DFT results

TiNbAs (space group P4/nmm)
functional: r2SCAN
formation energy: -0.71 eV atom⁻¹